Computed values

crystal & symmetry & case & theory & remark & result \\
\hline
Mg-Hf-Zn compound Mg2HfZn3 & - & thin (101)-oriented layer, film thickness ~12 Å, {310}-oriented with respect to the parent cubic axes, Li in place of the outermost Mg & HSE06 & - & work function Φ 3.65 eV \\
Ni-Ag-Cu compound NiAg2Cu4 & I4mm & (100) surface, film thickness 6.9 Å & LDA & - & electronic DOS in a window of about ±0.2 eV centered on the Fermi energy 0.514 states/eV per atom \\
YRhGe & Pnma & - & r2SCAN & - & a-axis length 6.925 Å; b-axis length 4.293 Å; c-axis lattice parameter 7.554 Å; theoretical density 7.822 g cm⁻³; mean nearest-neighbour distance 2.688 Å; closest atom–atom distance 2.537 Å \\
Ca-Ni-Al compound CaNi5Al7 & C2 & Si_Al (next to 6 Al and 4 Ni), 1 in every 14 substituted & r2SCAN & - & a-axis length 9.861 Å; b-axis length 8.425 Å; c-axis lattice parameter 4.952 Å; mean distance between the dopant and its 10 nearest neighbours 2.558 Å; relative variation of the volume per atom -1.029 % \\
Mg-Mn-Au compound MgMnAu2 & - & thin (110)-oriented layer, thickness ≈ 9 Å, Zn substituted for the outermost Mg & r2SCAN & doubtful & electronic DOS in a window of about ±0.2 eV centered on the Fermi energy 0.399 states/eV per atom; spin polarization around the Fermi energy -12.22 % \\
KH3Cu2P2O8F2 & C2/m & neutral F_i, supercell size: 36 atoms & LDA & doubtful & net magnetic moment of the simulation cell (spin only) 0.000 μ_B; maximum atom-resolved spin moment 0.000 μ_B \\
Mn-Ga compound MnGa3 & Fmmm & - & r2SCAN & - & net magnetization 0.83 μB per atom \\
Sc-Pt-In compound Sc4PtIn3 & P4/mmm & (110) surface, film thickness 11.4 Å & AM05 & - & electronic DOS in a window of about ±0.2 eV centered on the Fermi energy 0.755 states/eV per atom \\
niobium carbide Nb2C & P-3m1 & Pb_Nb, 1 in every 18 substituted & vdW-DF3-opt1 & - & electronic DOS in a window of about ±0.4 eV centered on the Fermi energy 0.464 states/eV per atom \\
Pb2CdSnSe4 & P2/m & - & HSE06 & - & calculated energy separation between the highest filled and lowest empty states 0.057 eV \\
FrAgSnCl4F2 & C2 & - & HISS & - & CBM effective mass 0.61 mₑ \\
Zr4CoGa & P4/mcc & (101) surface, 4.1 Å film & r2SCAN & - & specific surface energy 1.76 J/m2 \\
calcium bismuth fluoride CaBi2F8 & - & thin (100)-oriented layer, around 8 Å in thickness, indices relative to the ordered structure's axes, outermost F exchanged for Br & LDA & doubtful & work function Φ 4.67 eV \\
ordered Ga0.6Al0.4P & Imm2 & (100) surface, film thickness 5.8 Å & HISS & - & EA 4.89 eV \\
HfTaS2Se2 & C2/m & - & rVV10 & - & lowest zone-centre optic mode frequency (negative when imaginary) 65.76 1/cm \\
Co-Ni-Al compound Co2NiAl3 & P3m1 & neutral Va_Ni, supercell size: 54 atoms & r2SCAN & - & average outward movement of the atoms coordinating the defect site -0.018 Å \\
Y3NiTe & P21/m & - & r2SCAN & - & electronic DOS in a window of about ±0.4 eV centered on the Fermi energy 0.850 states/eV per atom \\
Co11NiZn4C2 & I4mm & - & PBEsol & - & net magnetization 0.60 μB per atom \\
titanium zinc nitride Ti2ZnN & P63/mmc & - & r2SCAN+SOC & - & electronic DOS in a window of about ±0.4 eV centered on the Fermi energy 0.496 states/eV per atom \\
Ta-W compound Ta2W3 & R-3m & neutral Va_W (next to 4 Ta and 4 W), 35-atom supercell, Ta-rich conditions & PET-OMat-S (machine-learned potential) & - & E_form 3.97 eV \\
MnNiSe2S2 & Cm & - & rev-vdW-DF2 & - & mean S–neighbor distance (3 nearest neighbors) 2.300 Å; mean Se–neighbor distance (3 nearest neighbors) 2.420 Å \\
Y2TeSe & R3m & P substituting for Se, 1 in 7 & r2SCAN & - & substitution energy E_sub -0.11 eV \\
InAuNiSn & C2/m & - & HSE06 & - & calculated electronic band gap 0.00 eV \\
hafnium titanium silicide HfTiSi & Pnma & (010) surface, film thickness 5.5 Å & r2SCAN & - & electronic DOS in a window of about ±0.2 eV centered on the Fermi energy 0.953 states/eV per atom \\